Within r2SCAN, Hg₂Cd₂ZnSe₅ (I4̄m2) is found to have a net spin moment of 0.00 μ_B/atom.